Computed values

We ran r2SCAN on r2SCAN+rVV10 geometries on the reaction Hf-O + HF → Hf-F + H-O of one molecule with one Hf-O bond in amorphous La2Hf2O7 (at one 2.03 Å bond picked for a low transition state, with the attacked Hf bonded to 6 O, and the leaving O to 1 Hf and 3 La at angles of 87°, 95° and 96° to the bond) (remark: the same calculation in r2SCAN+rVV10 missed its lab check on reaction energies; a learned potential made the glass; other bonds change too; the search is unsure in glasses with a metal; the molecule falls apart with no barrier; the attacked bond doesn't fully break; the energy may include a settling of the glass) and found that its E(product) − E(empty glass) − E(free molecule) is -1.28 eV.